Computed values

- HfNbN (P4/nmm): DFT-PBEsol elastic constant C33 417.1 GPa, elastic constant C44 106.0 GPa, Poisson's ratio (Hill) 0.285, polycrystalline longitudinal elastic wave velocity vl 5.711 km s⁻¹, transverse elastic wave velocity in the polycrystal 3.132 km s⁻¹, θD^el 433.4 K
- tetragonal PbSeS (P-4m2): r2SCAN+D3(BJ) (remark: doubtful: it relaxed to a cell whose proportions differ from the given one's by over 8%) elastic constant C33 27.80 GPa, elastic constant C44 4.26 GPa, Poisson's ratio (Hill) 0.387
- rhombohedral strontium hexafluoroplumbate (R-3): DFT-r2SCAN elastic constant C33 132.8 GPa, elastic constant C44 13.53 GPa, polycrystalline longitudinal elastic wave velocity vl 3.624 km s⁻¹, transverse elastic wave velocity in the polycrystal 1.925 km s⁻¹, θD^el 268.9 K
- tetragonal TaRhAl5 (P4/mmm): DFT-PBEsol elastic constant C33 244.8 GPa, elastic constant C44 77.65 GPa, Poisson's ratio (Hill) 0.287, polycrystalline longitudinal elastic wave velocity vl 6.032 km s⁻¹, transverse elastic wave velocity in the polycrystal 3.296 km s⁻¹, θD^el 434.4 K